Ge<sub>4</sub>Sn<sub>4</sub>SeS<sub>3</sub>Te<sub>4</sub> (space group Pm, monoclinic) was studied in PBE0 (remark: doubtful: it includes the strain energy of another functional's geometry), where its alloy formation enthalpy from the R3m parent compounds GeSnSTe and GeSnSeTe equals -0.568 meV atom⁻¹.

Within PBE0, Ge2Sn2SeSTe2 (space group Pm) (remark: doubtful: it includes the strain energy of another functional's geometry) is found to have an alloy formation enthalpy from the R3m parent compounds GeSnSTe and GeSnSeTe of -1.316 meV atom⁻¹.